Relaxed structures from a DFT study of these cases:
- the reaction Hf(NMe2)3* + F* + HNMe2(g) → Hf(NMe2)4* + HF(g) at a top Hf atom (originally bonded to 6 F) on amorphous HfF4
- the reaction Hf(NMe2)4* → Hf vacancy + Hf(NMe2)4(g) at a top Hf atom (originally bonded to 6 F) on amorphous HfF4
- the reaction Hf* + 4 F* → Hf vacancy + HfF4(g) at a top Hf atom (originally bonded to 6 F) on amorphous HfF4
- the reaction Hf* + 4 F* + 4 HNMe2(g) → Hf vacancy + Hf(NMe2)4(g) + 4 HF(g) at a top Hf atom (originally bonded to 6 F) on amorphous HfF4
- the reaction Hf(NMe2)3* + F* + Ga(NMe2)3(g) → Hf(NMe2)4* + GaF(NMe2)2(g) at a top Hf atom (originally bonded to 6 F) on amorphous HfF4
- the reaction Hf* + 4 F* + 4 Ga(NMe2)3(g) → Hf vacancy + Hf(NMe2)4(g) + 4 GaF(NMe2)2(g) at a top Hf atom (originally bonded to 6 F) on amorphous HfF4
- a top Hf atom (originally bonded to 6 F) carrying 3 NMe2 (the surface has 3 F fewer) on amorphous HfF4
- a top Hf atom (originally bonded to 6 F) carrying 4 NMe2 (the surface has 4 F fewer) on amorphous HfF4

They can include metastable forms and reference structures, such as a clean host or a free molecule. Learned potentials proposed many of the starting structures, and made any amorphous part.

A slab (C8F80H24Hf21N4), relaxed in r2SCAN+rVV10 with the first 41 atoms held:
137
Lattice="11.8 0 0 0 11.8 0 0 0 30" pbc="T T F"
F 5.717 9.584 6
F 1.492 7.548 6.907
F 9.397 2.659 7.144
F 1.214 11.111 7.293
F 5.964 4.958 7.647
F 2.848 3.16 7.697
F 9.274 11.02 7.718
F 5.382 11.571 7.737
F 3.58 6.214 7.822
F 3.494 8.928 7.803
Hf 5.394 9.531 7.841
F 5.854 7.575 8.051
F 11.416 1.073 8.326
F 5.754 2.096 8.572
F 0.294 3.442 8.555
F 7.288 9.639 8.612
F 8.407 6.707 8.658
Hf 2.073 7.484 8.687
Hf 10.201 2.698 8.822
F 10.072 4.825 8.817
F 11.653 7.276 8.796
F 3.118 0.094 8.944
F 1.584 5.478 9.087
Hf 5.205 5.897 9.073
Hf 1.021 11.507 9.11
F 1.482 9.423 9.271
Hf 2.189 3.504 9.42
Hf 8.826 10.73 9.517
Hf 5.036 0.693 9.615
F 9.318 0.978 9.594
F 9.474 8.8 9.646
Hf 9.971 6.732 9.745
F 4.931 10.3 9.732
F 11.016 10.793 9.744
F 8.427 3.249 9.844
F 3.878 7.447 9.807
F 1.375 1.622 9.867
F 7.02 11.754 9.894
F 3.743 4.77 10.005
F 3.712 2.307 10.123
F 6.196 4.356 10.172
F 6.229 6.868 10.537
F 10.895 2.76 10.862
F 11.074 5.319 10.911
F 1.53 7.294 10.868
F 1.68 11.171 11.095
F 6.061 1.95 11.166
F 8.629 6.497 11.219
F 1.322 3.891 11.332
F 10.92 7.681 11.406
F 4.103 0.236 11.456
F 7.487 8.951 11.453
Hf 7.364 3.433 11.574
F 9.062 11.096 11.586
F 8.498 1.738 12.049
F 11.318 0.482 12.099
F 9.245 4.178 12.287
Hf 11.361 3.967 12.42
F 6.878 5.174 12.443
Hf 7.067 7.336 12.434
F 2.215 9.14 12.474
Hf 0.726 7.719 12.686
F 4.565 10.06 12.823
Hf 2.813 11.112 12.764
F 5.085 6.975 12.886
F 2.301 1.336 13.027
F 11.339 9.316 13.064
Hf 9.732 0.474 13.16
F 3.987 4.34 13.267
F 11.664 5.846 13.251
F 2.363 6.577 13.315
F 10.558 2.486 13.526
F 6.73 2.918 13.498
F 1.111 3.502 13.723
F 8.473 7.023 13.669
F 4.565 1.405 13.779
F 6.614 8.791 13.922
F 1.166 10.958 13.871
F 9.414 10.508 14.049
F 6.516 11.476 13.969
Hf 3.059 2.806 14.332
F 8.357 1.246 14.573
Hf 4.001 6.209 14.605
F 0.915 8.214 14.641
F 4.094 8.361 14.712
F 3.484 10.979 14.747
F 11 0.279 14.781
Hf 5.306 10.014 14.869
Hf 6.34 1.566 15.013
F 5.78 5.639 14.953
Hf 11.409 10.009 15.17
F 2.803 4.605 15.31
F 4.83 2.932 15.497
F 10.373 8.354 15.619
F 2.324 1.89 15.797
H 7.977 7.319 15.943
F 5.456 0.039 16.044
H 8.401 9.655 16.28
H 8.461 11.425 16.325
H 8.092 5.61 16.356
F 3.69 6.641 16.421
F 1.055 10.248 16.371
F 5.898 9.301 16.51
F 7.074 2.173 16.631
C 7.939 6.616 16.774
C 8.776 10.513 16.845
N 10.244 10.464 16.97
H 1.392 6.077 17.136
H 10.465 0.759 17.246
H 6.927 6.636 17.203
H 11.51 5.682 17.548
N 8.942 6.935 17.761
H 8.3 10.523 17.833
C 10.682 11.62 17.769
C 0.609 6.196 17.894
H 2.326 8.228 17.881
Hf 10.3 8.41 17.961
H 11.754 11.568 17.951
N 0.329 7.601 18.138
H 9.072 4.98 18.558
C 1.506 8.31 18.604
H 1.298 9.375 18.733
H 10.158 11.631 18.729
H 0.962 5.693 18.806
C 8.904 6.016 18.886
H 7.932 6.048 19.401
H 7.75 8.729 19.543
H 9.676 6.262 19.623
H 1.859 7.91 19.565
N 9.801 9.128 19.803
C 8.431 9.161 20.28
H 11.738 9.628 20.459
H 8.098 10.19 20.488
C 10.704 9.653 20.805
H 10.464 10.696 21.067
H 8.318 8.593 21.215
H 10.653 9.069 21.736

A slab (C8F80H24Hf21N4), relaxed in r2SCAN+rVV10 with the first 41 atoms held:
137
Lattice="11.8 0 0 0 11.8 0 0 0 30" pbc="T T F"
F 5.717 9.584 6
F 1.492 7.548 6.907
F 9.397 2.659 7.144
F 1.214 11.111 7.293
F 5.964 4.958 7.647
F 2.848 3.16 7.697
F 9.274 11.02 7.718
F 5.382 11.571 7.737
F 3.58 6.214 7.822
F 3.494 8.928 7.803
Hf 5.394 9.531 7.841
F 5.854 7.575 8.051
F 11.416 1.073 8.326
F 5.754 2.096 8.572
F 0.294 3.442 8.555
F 7.288 9.639 8.612
F 8.407 6.707 8.658
Hf 2.073 7.484 8.687
Hf 10.201 2.698 8.822
F 10.072 4.825 8.817
F 11.653 7.276 8.796
F 3.118 0.094 8.944
F 1.584 5.478 9.087
Hf 5.205 5.897 9.073
Hf 1.021 11.507 9.11
F 1.482 9.423 9.271
Hf 2.189 3.504 9.42
Hf 8.826 10.73 9.517
Hf 5.036 0.693 9.615
F 9.318 0.978 9.594
F 9.474 8.8 9.646
Hf 9.971 6.732 9.745
F 4.931 10.3 9.732
F 11.016 10.793 9.744
F 8.427 3.249 9.844
F 3.878 7.447 9.807
F 1.375 1.622 9.867
F 7.02 11.754 9.894
F 3.743 4.77 10.005
F 3.712 2.307 10.123
F 6.196 4.356 10.172
F 6.23 6.868 10.536
F 10.895 2.76 10.862
F 11.073 5.319 10.911
F 1.53 7.294 10.868
F 1.68 11.17 11.095
F 6.061 1.95 11.166
F 8.629 6.497 11.219
F 1.322 3.891 11.332
F 10.92 7.681 11.407
F 4.102 0.236 11.456
F 7.487 8.952 11.453
Hf 7.364 3.433 11.574
F 9.062 11.097 11.586
F 8.497 1.738 12.049
F 11.318 0.482 12.099
F 9.245 4.177 12.287
Hf 11.361 3.967 12.421
F 6.878 5.174 12.443
Hf 7.067 7.336 12.434
F 2.215 9.14 12.475
Hf 0.725 7.72 12.686
F 4.565 10.061 12.823
Hf 2.812 11.113 12.764
F 5.084 6.976 12.884
F 2.301 1.337 13.025
F 11.339 9.317 13.064
Hf 9.732 0.474 13.16
F 3.986 4.339 13.265
F 11.665 5.845 13.252
F 2.362 6.578 13.317
F 10.558 2.486 13.527
F 6.73 2.918 13.498
F 1.111 3.502 13.722
F 8.473 7.022 13.668
F 4.565 1.404 13.779
F 6.613 8.789 13.923
F 1.166 10.959 13.871
F 9.412 10.508 14.047
F 6.517 11.475 13.971
Hf 3.06 2.806 14.331
F 8.357 1.247 14.574
Hf 4.003 6.208 14.604
F 0.914 8.215 14.642
F 4.092 8.36 14.711
F 3.484 10.979 14.748
F 10.999 0.278 14.782
F 5.782 5.636 14.947
Hf 5.305 10.014 14.869
Hf 6.34 1.567 15.014
Hf 11.406 10.008 15.171
F 2.803 4.606 15.308
F 4.83 2.932 15.497
F 10.368 8.354 15.614
F 2.324 1.89 15.796
H 7.967 7.322 15.942
F 5.456 0.039 16.045
H 8.095 5.611 16.336
H 8.398 9.644 16.278
H 8.452 11.413 16.318
F 3.698 6.638 16.422
F 1.051 10.252 16.373
F 5.894 9.301 16.511
F 7.075 2.174 16.632
C 7.936 6.611 16.765
C 8.769 10.504 16.841
N 10.237 10.461 16.969
H 1.38 6.094 17.084
H 10.441 0.756 17.247
H 6.926 6.62 17.197
H 11.503 5.69 17.507
N 8.94 6.927 17.753
H 8.291 10.516 17.829
C 10.669 11.619 17.768
C 0.606 6.2 17.852
H 2.321 8.232 17.864
H 11.743 11.576 17.946
Hf 10.293 8.405 17.957
N 0.326 7.601 18.119
H 9.097 4.964 18.527
C 1.504 8.304 18.591
H 1.296 9.367 18.735
H 10.148 11.624 18.73
H 0.968 5.684 18.753
C 8.914 5.994 18.867
H 7.942 6.006 19.381
H 1.86 7.891 19.545
H 9.683 6.243 19.607
H 7.749 8.698 19.552
N 9.797 9.116 19.803
C 8.429 9.138 20.285
H 11.733 9.637 20.448
H 8.087 10.164 20.491
C 10.699 9.654 20.799
H 10.45 10.694 21.06
H 8.325 8.57 21.222
H 10.659 9.071 21.732

A slab (C8F80H24Hf21N4), relaxed in r2SCAN+rVV10 with the first 41 atoms held:
137
Lattice="11.8 0 0 0 11.8 0 0 0 30" pbc="T T F"
F 5.717 9.584 6
F 1.492 7.548 6.907
F 9.397 2.659 7.144
F 1.214 11.111 7.293
F 5.964 4.958 7.647
F 2.848 3.16 7.697
F 9.274 11.02 7.718
F 5.382 11.571 7.737
F 3.58 6.214 7.822
F 3.494 8.928 7.803
Hf 5.394 9.531 7.841
F 5.854 7.575 8.051
F 11.416 1.073 8.326
F 5.754 2.096 8.572
F 0.294 3.442 8.555
F 7.288 9.639 8.612
F 8.407 6.707 8.658
Hf 2.073 7.484 8.687
Hf 10.201 2.698 8.822
F 10.072 4.825 8.817
F 11.653 7.276 8.796
F 3.118 0.094 8.944
F 1.584 5.478 9.087
Hf 5.205 5.897 9.073
Hf 1.021 11.507 9.11
F 1.482 9.423 9.271
Hf 2.189 3.504 9.42
Hf 8.826 10.73 9.517
Hf 5.036 0.693 9.615
F 9.318 0.978 9.594
F 9.474 8.8 9.646
Hf 9.971 6.732 9.745
F 4.931 10.3 9.732
F 11.016 10.793 9.744
F 8.427 3.249 9.844
F 3.878 7.447 9.807
F 1.375 1.622 9.867
F 7.02 11.754 9.894
F 3.743 4.77 10.005
F 3.712 2.307 10.123
F 6.196 4.356 10.172
F 6.19 6.872 10.562
F 10.896 2.757 10.856
F 11.069 5.313 10.914
F 1.453 7.315 10.868
F 1.729 11.197 11.101
F 6.08 1.972 11.186
F 8.61 6.452 11.219
F 1.337 3.883 11.328
F 10.848 7.694 11.434
F 7.557 8.918 11.431
F 4.17 0.214 11.481
Hf 7.381 3.449 11.573
F 9.065 11.14 11.553
F 11.367 0.535 12.108
F 8.515 1.743 12.052
F 9.262 4.169 12.299
Hf 11.39 3.951 12.422
F 6.815 5.161 12.44
Hf 7.072 7.319 12.429
F 2.347 9.105 12.434
Hf 0.666 7.773 12.698
F 11.764 9.69 12.659
F 4.648 9.999 12.813
Hf 2.88 11.043 12.753
F 5.125 6.964 13.021
Hf 9.754 0.487 13.121
F 2.413 1.296 13.053
F 11.749 5.776 13.225
F 3.994 4.423 13.343
F 2.322 6.631 13.304
F 10.58 2.474 13.553
F 6.893 2.973 13.551
F 4.716 1.586 13.705
F 1.169 3.453 13.715
F 8.336 6.845 13.751
F 9.535 10.394 13.819
F 6.758 8.851 13.853
F 6.565 11.562 13.879
F 10.83 8 14.047
F 1.372 10.998 14.105
Hf 3.126 2.798 14.346
F 8.443 1.158 14.618
F 1.208 8.536 14.607
Hf 3.879 6.267 14.661
F 3.733 11.132 14.676
F 10.995 0.148 14.761
F 4.261 8.422 14.834
Hf 11.403 9.87 14.836
Hf 5.489 10.052 14.831
Hf 6.429 1.624 15.025
F 2.844 4.553 15.396
F 5.552 5.766 15.391
H 9.999 6.07 15.412
F 4.866 2.897 15.584
F 2.38 1.834 15.789
F 5.648 0.063 16.059
H 0.37 5.37 16.229
F 2.96 6.874 16.215
F 9.967 9.459 16.155
H 9.053 7.258 16.285
C 9.746 6.427 16.417
H 2.389 9.303 16.519
F 6.18 9.379 16.456
H 2.369 11.088 16.534
F 7.205 2.303 16.595
N 0.482 10.176 16.803
H 9.219 5.618 16.941
H 0.392 0.496 17.036
C 1.945 10.185 16.978
N 10.946 6.824 17.141
C 0.064 5.704 17.231
H 10.67 11.462 17.384
C 11.757 11.392 17.474
H 11.389 4.848 17.732
H 0.968 5.965 17.776
Hf 11.052 8.633 18.026
H 2.189 10.184 18.044
H 2.161 7.682 18.267
H 0.23 11.377 18.538
H 8.358 7.306 18.6
H 7.349 8.76 18.578
C 8.184 8.266 19.091
N 9.385 9.084 19.071
H 8.39 10.95 19.226
C 1.955 7.893 19.317
N 0.623 8.441 19.51
H 2.732 8.585 19.673
C 9.162 10.351 19.734
H 10.078 10.946 19.774
H 2.079 6.955 19.876
H 7.874 8.057 20.124
H 8.829 10.203 20.772
C 0.414 8.763 20.911
H 11.206 9.142 21.076
H 1.135 9.517 21.261
H 0.546 7.874 21.543

A slab (C8F80H24Hf21N4), relaxed in r2SCAN+rVV10 with the first 41 atoms held:
137
Lattice="11.8 0 0 0 11.8 0 0 0 30" pbc="T T F"
F 5.717 9.584 6
F 1.492 7.548 6.907
F 9.397 2.659 7.144
F 1.214 11.111 7.293
F 5.964 4.958 7.647
F 2.848 3.16 7.697
F 9.274 11.02 7.718
F 5.382 11.571 7.737
F 3.58 6.214 7.822
F 3.494 8.928 7.803
Hf 5.394 9.531 7.841
F 5.854 7.575 8.051
F 11.416 1.073 8.326
F 5.754 2.096 8.572
F 0.294 3.442 8.555
F 7.288 9.639 8.612
F 8.407 6.707 8.658
Hf 2.073 7.484 8.687
Hf 10.201 2.698 8.822
F 10.072 4.825 8.817
F 11.653 7.276 8.796
F 3.118 0.094 8.944
F 1.584 5.478 9.087
Hf 5.205 5.897 9.073
Hf 1.021 11.507 9.11
F 1.482 9.423 9.271
Hf 2.189 3.504 9.42
Hf 8.826 10.73 9.517
Hf 5.036 0.693 9.615
F 9.318 0.978 9.594
F 9.474 8.8 9.646
Hf 9.971 6.732 9.745
F 4.931 10.3 9.732
F 11.016 10.793 9.744
F 8.427 3.249 9.844
F 3.878 7.447 9.807
F 1.375 1.622 9.867
F 7.02 11.754 9.894
F 3.743 4.77 10.005
F 3.712 2.307 10.123
F 6.196 4.356 10.172
F 6.235 6.868 10.534
F 10.894 2.763 10.863
F 11.073 5.319 10.911
F 1.538 7.288 10.874
F 1.68 11.172 11.094
F 6.059 1.947 11.165
F 8.636 6.509 11.228
F 1.322 3.891 11.334
F 10.932 7.68 11.401
F 4.103 0.235 11.456
F 7.486 8.952 11.473
Hf 7.362 3.43 11.572
F 9.062 11.098 11.582
F 8.497 1.738 12.048
F 11.318 0.49 12.093
F 9.243 4.179 12.285
Hf 11.36 3.971 12.421
F 6.876 5.171 12.433
Hf 7.062 7.33 12.442
F 2.221 9.143 12.465
Hf 0.733 7.724 12.687
F 4.561 10.06 12.832
Hf 2.809 11.117 12.763
F 5.07 6.983 12.866
F 2.294 1.344 13.017
F 11.345 9.32 13.048
Hf 9.734 0.477 13.156
F 3.987 4.331 13.257
F 11.665 5.852 13.253
F 2.36 6.582 13.344
F 10.555 2.49 13.528
F 6.725 2.908 13.496
F 1.108 3.508 13.728
F 8.452 7.006 13.691
F 4.551 1.385 13.784
F 6.596 8.776 13.939
F 1.157 10.969 13.853
F 9.417 10.507 14.032
F 6.508 11.462 13.978
Hf 3.056 2.804 14.327
F 8.351 1.234 14.573
Hf 4.03 6.193 14.6
F 0.934 8.263 14.639
F 4.075 8.344 14.72
F 10.992 0.281 14.779
F 3.462 10.96 14.753
F 5.825 5.63 14.88
Hf 5.286 10.005 14.876
Hf 6.334 1.552 15.01
Hf 11.398 10.006 15.16
F 2.815 4.606 15.306
F 4.835 2.931 15.485
F 10.345 8.344 15.536
F 2.321 1.896 15.798
F 5.432 0.033 16.042
H 7.752 7.336 16.044
H 8.39 9.551 16.183
H 8.069 5.621 16.288
H 1.229 6.434 16.294
H 8.342 11.316 16.329
F 3.83 6.581 16.44
F 1.016 10.342 16.376
F 5.859 9.293 16.525
F 7.065 2.139 16.638
H 11.399 5.944 16.779
C 7.866 6.569 16.808
C 8.708 10.396 16.799
N 10.175 10.427 16.933
C 0.55 6.338 17.149
H 10.287 0.731 17.172
H 6.905 6.457 17.328
H 2.342 8.272 17.544
N 8.932 6.909 17.718
C 10.545 11.617 17.718
H 0.991 5.598 17.831
N 0.356 7.621 17.804
H 8.222 10.325 17.783
Hf 10.29 8.379 17.9
H 11.617 11.623 17.91
H 9.408 4.91 18.237
C 1.598 8.141 18.338
C 9.166 5.874 18.709
H 10.008 11.624 18.671
H 1.446 9.114 18.806
H 2.028 7.46 19.085
H 8.29 5.72 19.354
H 10.007 6.139 19.365
N 9.954 9.042 19.794
H 8.047 8.181 19.995
H 11.776 10.088 19.975
C 8.766 8.757 20.579
C 10.903 9.813 20.572
H 8.273 9.684 20.905
H 10.457 10.745 20.947
H 11.263 9.249 21.444
H 9.01 8.186 21.487

A slab (C8F80H24Hf21N4), relaxed in r2SCAN+rVV10 with the first 41 atoms held:
137
Lattice="11.8 0 0 0 11.8 0 0 0 30" pbc="T T F"
F 5.717 9.584 6
F 1.492 7.548 6.907
F 9.397 2.659 7.144
F 1.214 11.111 7.293
F 5.964 4.958 7.647
F 2.848 3.16 7.697
F 9.274 11.02 7.718
F 5.382 11.571 7.737
F 3.58 6.214 7.822
F 3.494 8.928 7.803
Hf 5.394 9.531 7.841
F 5.854 7.575 8.051
F 11.416 1.073 8.326
F 5.754 2.096 8.572
F 0.294 3.442 8.555
F 7.288 9.639 8.612
F 8.407 6.707 8.658
Hf 2.073 7.484 8.687
Hf 10.201 2.698 8.822
F 10.072 4.825 8.817
F 11.653 7.276 8.796
F 3.118 0.094 8.944
F 1.584 5.478 9.087
Hf 5.205 5.897 9.073
Hf 1.021 11.507 9.11
F 1.482 9.423 9.271
Hf 2.189 3.504 9.42
Hf 8.826 10.73 9.517
Hf 5.036 0.693 9.615
F 9.318 0.978 9.594
F 9.474 8.8 9.646
Hf 9.971 6.732 9.745
F 4.931 10.3 9.732
F 11.016 10.793 9.744
F 8.427 3.249 9.844
F 3.878 7.447 9.807
F 1.375 1.622 9.867
F 7.02 11.754 9.894
F 3.743 4.77 10.005
F 3.712 2.307 10.123
F 6.196 4.356 10.172
F 6.224 6.864 10.56
F 1.487 7.424 10.725
F 10.884 2.805 10.762
F 10.982 5.348 11.012
F 6.024 1.912 11.171
F 1.594 11.205 11.188
F 1.319 3.874 11.311
F 8.662 6.541 11.258
F 7.524 8.949 11.446
F 4.071 0.189 11.483
F 11.001 7.754 11.491
Hf 7.341 3.402 11.566
F 8.979 11.092 11.595
F 8.424 1.663 12.098
F 9.173 4.042 12.19
F 6.887 5.171 12.449
Hf 7.12 7.334 12.437
Hf 11.295 3.86 12.513
F 2.654 6.332 12.498
Hf 0.893 7.481 12.627
F 2.114 9.155 12.625
F 10.987 1.777 12.838
Hf 2.797 11.113 12.821
F 5.139 6.932 12.948
F 4.5 9.987 12.869
F 11.081 10.922 12.858
F 2.344 1.312 13.105
Hf 9.587 0.366 13.237
F 0.139 5.733 13.218
F 4.079 4.386 13.336
F 6.724 2.923 13.517
F 1.228 3.423 13.703
F 4.578 1.477 13.826
F 8.437 7.011 13.753
F 11.577 8.599 13.829
F 6.611 8.821 13.859
F 6.483 11.512 13.95
F 1.255 11.068 14.147
F 10.517 3.855 14.247
Hf 3.726 6.3 14.314
Hf 3.071 2.849 14.383
F 9.235 10.511 14.406
F 1.883 7.208 14.535
F 8.327 1.234 14.634
F 3.571 11.017 14.789
F 10.805 0.493 14.929
F 4.139 8.327 14.876
Hf 5.371 10.019 14.897
Hf 6.327 1.621 15.074
Hf 11.316 10.278 15.156
F 2.749 4.752 15.288
F 5.158 5.944 15.495
F 4.845 3.008 15.553
H 10.688 6.564 15.742
F 2.399 1.959 15.89
H 0.171 5.344 15.889
F 1.106 9.373 15.986
F 5.518 0.053 16.084
F 10.399 8.791 16.117
C 11.236 5.941 16.448
F 6.08 9.346 16.498
F 7.074 2.245 16.674
H 10.522 5.224 16.881
H 9.604 0.459 17.106
H 0.148 1.107 17.104
H 2.947 9.727 17.167
N 11.244 10.898 17.205
H 1.416 11.67 17.189
H 9.163 10.55 17.383
C 0.422 0.142 17.546
N 0.079 6.734 17.473
C 9.894 11.328 17.61
H 1.592 5.293 17.851
Hf 0.07 8.724 17.925
C 3.093 9.537 18.232
H 3.887 8.783 18.337
C 0.812 5.864 18.379
H 0.485 0.272 18.632
H 3.473 10.463 18.692
H 9.859 11.514 18.686
H 0.141 5.131 18.852
N 1.858 9.101 18.856
H 1.298 6.433 19.174
H 9.78 6.791 19.184
N 10.649 8.663 19.548
C 9.732 7.601 19.913
H 8.694 7.962 19.957
C 2.102 8.84 20.265
H 11.327 10.521 20.271
H 2.888 8.081 20.399
C 10.61 9.733 20.523
H 9.612 10.19 20.597
H 1.199 8.477 20.756
H 2.439 9.746 20.79
H 9.973 7.189 20.905
H 10.87 9.368 21.528

A slab (C8F80H24Hf21N4), relaxed in r2SCAN+rVV10 with the first 41 atoms held:
137
Lattice="11.8 0 0 0 11.8 0 0 0 30" pbc="T T F"
F 5.717 9.584 6
F 1.492 7.548 6.907
F 9.397 2.659 7.144
F 1.214 11.111 7.293
F 5.964 4.958 7.647
F 2.848 3.16 7.697
F 9.274 11.02 7.718
F 5.382 11.571 7.737
F 3.58 6.214 7.822
F 3.494 8.928 7.803
Hf 5.394 9.531 7.841
F 5.854 7.575 8.051
F 11.416 1.073 8.326
F 5.754 2.096 8.572
F 0.294 3.442 8.555
F 7.288 9.639 8.612
F 8.407 6.707 8.658
Hf 2.073 7.484 8.687
Hf 10.201 2.698 8.822
F 10.072 4.825 8.817
F 11.653 7.276 8.796
F 3.118 0.094 8.944
F 1.584 5.478 9.087
Hf 5.205 5.897 9.073
Hf 1.021 11.507 9.11
F 1.482 9.423 9.271
Hf 2.189 3.504 9.42
Hf 8.826 10.73 9.517
Hf 5.036 0.693 9.615
F 9.318 0.978 9.594
F 9.474 8.8 9.646
Hf 9.971 6.732 9.745
F 4.931 10.3 9.732
F 11.016 10.793 9.744
F 8.427 3.249 9.844
F 3.878 7.447 9.807
F 1.375 1.622 9.867
F 7.02 11.754 9.894
F 3.743 4.77 10.005
F 3.712 2.307 10.123
F 6.196 4.356 10.172
F 6.263 6.874 10.514
F 1.459 7.409 10.728
F 10.872 2.73 10.847
F 11.119 5.343 10.925
F 1.649 11.125 11.118
F 6.05 1.939 11.163
F 8.665 6.524 11.244
F 1.296 3.825 11.324
F 4.075 0.169 11.483
F 10.952 7.732 11.494
F 7.526 8.952 11.491
Hf 7.349 3.427 11.576
F 9.071 11.107 11.583
F 8.501 1.735 12.015
F 11.347 0.542 12.135
F 9.239 4.182 12.234
Hf 11.338 3.91 12.408
Hf 7.049 7.336 12.446
F 6.875 5.171 12.458
F 2.408 6.09 12.489
Hf 0.831 7.444 12.638
F 2.105 9.04 12.582
F 4.992 6.806 12.729
Hf 2.797 11.047 12.802
F 4.433 9.917 12.921
Hf 9.721 0.501 13.139
F 2.258 1.252 13.14
F 3.973 4.274 13.239
F 11.609 5.726 13.298
F 10.458 2.504 13.546
F 6.786 2.915 13.5
F 4.546 1.599 13.669
F 1.066 3.435 13.715
F 8.409 6.988 13.72
F 11.574 8.6 13.841
F 6.385 8.612 13.877
F 9.728 10.417 13.899
F 1.047 10.869 13.916
F 6.21 11.53 13.918
Hf 3.693 6.222 14.199
Hf 3.016 2.787 14.386
F 8.262 1.007 14.514
F 1.794 7.114 14.492
F 3.45 11.113 14.724
F 10.922 0.438 14.848
F 4.071 8.135 14.771
Hf 6.26 1.533 14.995
Hf 5.291 9.954 15.1
F 2.704 4.701 15.237
F 5.188 5.759 15.263
Hf 11.357 10.232 15.304
F 4.73 2.9 15.57
H 11.663 5.528 15.828
F 2.208 1.945 15.861
F 7.018 9.973 15.912
H 10.213 6.539 16.01
F 5.333 0.186 16.117
F 10.229 8.803 16.073
F 1.054 9.34 16.182
F 7.158 2.268 16.481
C 10.945 5.942 16.554
F 4.518 9.564 16.783
H 9.637 0.644 16.955
H 10.417 5.083 17
H 8.958 10.799 17.09
H 0.206 1.018 17.303
N 11.073 10.902 17.29
H 1.565 5.498 17.493
C 9.726 11.479 17.468
N 11.63 6.714 17.57
H 1.299 11.449 17.593
C 0.297 0.038 17.785
H 2.465 8.986 17.985
Hf 11.319 8.659 18.122
C 0.828 5.878 18.218
H 8.959 6.718 18.463
H 9.519 11.657 18.526
H 0.362 4.999 18.688
H 0.196 0.179 18.866
H 7.678 7.88 18.851
H 1.361 6.431 18.991
C 2.36 9.092 19.064
C 8.653 7.489 19.17
N 9.647 8.545 19.231
H 2.795 10.063 19.343
H 2.979 8.314 19.535
N 0.973 8.983 19.486
H 8.313 10.046 19.907
H 8.517 7.016 20.152
C 9.266 9.571 20.18
H 10.028 10.354 20.243
C 0.865 9.08 20.927
H 9.147 9.152 21.19
H 11.635 8.936 21.253
H 1.215 10.056 21.296
H 1.482 8.313 21.418
